First-principles data

* a-InGaZnO (In:Ga:Zn = 1:4:1), 12 O atoms (those within 4 Å of the defect) at an O vacancy holding one H (charge +1; as H on metal; the missing O was bonded to 1 In, 2 Ga and 1 Zn; nearest metals Ga at 1.8 Å, Zn at 2.1 Å, Ga at 2.3 Å, In at 2.4 Å and Ga at 3.5 Å): r2SCAN (remark: not checked against measurements; a learned potential made the glass; without the cell's charged background, about 0.2 eV higher per unit of positive charge) mean initial-state O 1s binding-energy shift (relative to the same atoms without the defect) 0.20 eV
* amorphous oxide of In and Ga in the atomic ratio 1:2, 13 O atoms (those within 4 Å of the defect) at an O vacancy (charge +2; the missing O was bonded to 3 In and 1 Ga; nearest metals In at 2.3 Å, In at 2.3 Å, Ga at 2.5 Å, In at 2.9 Å and Ga at 3.6 Å): r2SCAN (remark: not checked against measurements; a learned potential made the glass; includes a lasting rearrangement of the glass; without the cell's charged background, about 0.2 eV higher per unit of positive charge) mean initial-state O 1s binding-energy shift (relative to the same atoms without the defect) 0.28 eV